formula  symmetry  system  theory  result
CrSi  P6₃/mmc  AFM, alternating (0001) planes  r2SCAN meta-GGA  highest spin magnetic moment among all atomic sites 2.405 μB
CaPbNb2O6  P4/mmm  -  DFT (PBEsol)  mean atomic volume 12.9 A^3/atom
ordered GaP₀.₅Sb₀.₅  R3m  -  DFT (PBEsol)  DOS within ~0.2 eV of E_F 0.042 states/eV per atom
wurtzite CdO  P6₃mc  -  BLYP+D3(BJ)  frequency of the lowest Γ-point optical mode (negative values denote imaginary frequencies) 61.73 cm-1